Computed values

DFT-HSE06 predicts that the manganese chromium oxide MnCr2O4 (No. 227) has a net magnetic moment μ of 0.29 Bohr magnetons per atom. In experiments on it, the saturation moment per atom is 0.171 μB (spinel, 4 K). DFT-r2SCAN gives intermetallic Ba5Bi3 (No. 193) (remark: the magnetic order is undecided) a net magnetic moment μ of 0.12 Bohr magnetons per atom. DFT-r2SCAN predicts that CdIn4P4Se (No. 160) has a net magnetic moment μ of 0.00 Bohr magnetons per atom. DFT-HSE06 predicts that SnGe2O6 (No. 15) has a net magnetic moment μ of 0.00 Bohr magnetons per atom. r2SCAN+U predicts that Cr2SnTeO8 (No. 65) has a net magnetic moment μ of 0.00 Bohr magnetons per atom. DFT-r2SCAN predicts that the zirconium titanium oxide ZrTiO4 (No. 18) has a net magnetic moment μ of 0.00 Bohr magnetons per atom. DFT-r2SCAN gives intermetallic YCu5Al7 (No. 44) a net magnetic moment μ of 0.00 Bohr magnetons per atom. DFT-r2SCAN gives intermetallic ScNiCu (No. 63) a net magnetic moment μ of 0.00 Bohr magnetons per atom. DFT-r2SCAN gives the sodium platinum oxide NaPt3O6 (No. 65) (remark: the magnetic order is undecided) a net magnetic moment μ of 0.06 Bohr magnetons per atom. r2SCAN+rVV10 predicts that the barium antimonide BaSb2 (No. 11) has a net magnetic moment μ of 0.00 Bohr magnetons per atom. DFT-r2SCAN predicts that the scandium copper silicide ScCu2Si2 (No. 139) has a net magnetic moment μ of 0.00 Bohr magnetons per atom. DFT-r2SCAN gives matlockite-type GdOCl a net magnetic moment μ of 0.00 Bohr magnetons per atom. DFT-PBEsol predicts that the titanium vanadium carbide TiV2C2 (No. 71) has a net magnetic moment μ of 0.00 Bohr magnetons per atom. HSEsol gives Mg8Hg16Cd7ZnS32 (No. 121) a net magnetic moment μ of 0.00 Bohr magnetons per atom. r2SCANh predicts that the silver zinc indium selenide AgZnInSe3 (No. 8) has a net magnetic moment μ of 0.00 Bohr magnetons per atom. DFT-r2SCAN gives Ba2P2TeO9 (No. 2) a net magnetic moment μ of 0.00 Bohr magnetons per atom.